MnAl6Ga2 in P-62m; HSE06; calculated band gap 0.00 eV
TaS2, nanosheet, +1.2% in-plane uniaxial strain perpendicular to the shortest lattice vector; LDA; work function 6.22 eV
MnCo2InN in P4/mmm; MACE-MPA-0 (machine-learned potential); shear modulus (Hill average) 84.48 GPa; Young's modulus (Hill average) 218.2 GPa; elastic constant C11 296.4 GPa; elastic constant C12 139.5 GPa; elastic constant C13 102.2 GPa; elastic constant C33 292.6 GPa
MnIr2Sn4 in R-3m; vdW-DF-cx (remark: not the ground state); net magnetic moment 0.48 μB/atom